DFT results

We ran r²SCAN on Bi2O5Rb2 in No. 1 (remark: doubtful: a reported test of magnetic order or of stability may not show what is said of it) and found that its volume is 20.8 Å³ per atom.

When Cd4HgS6Zn in No. 8 is calculated with GGA-PBEsol, the volume is 23.9 Å³ per atom.

When InRh4Se8 in No. 216 is calculated with r²SCAN, the volume is 22.9 Å³ per atom.

We ran r²SCAN+rVV10 on NiCu3 in Pmmn and found that its volume is 11.0 Å³ per atom.

When Al2Au8Mg in No. 12 is calculated with EAM (force field), the volume is 17.2 Å³ per atom.

We ran r²SCAN on Sn3SeTe2 in P-3m1 and found that its volume is 30.5 Å³ per atom.

We ran SevenNet-0+D3(BJ) (machine-learned potential) on Sr2GeO4 in P21/c and found that its volume is 15.0 Å³ per atom.

When Cu2Nb3 in No. 139 is calculated with r²SCAN, the volume is 15.6 Å³ per atom.

We ran r²SCAN on WFe2Pt3 in P4/mmm and found that its volume is 14.4 Å³ per atom.

We ran MACE-MPA-0 (machine-learned potential) on In2Lu3N10Sc4Y in No. 5 and found that its volume is 12.6 Å³ per atom.

When Ca2KRbSb2 in No. 99 is calculated with GGA-PBEsol, the volume is 38.7 Å³ per atom.

When Sc2AlInN4 in Pm is calculated with GAM, the volume is 14.0 Å³ per atom.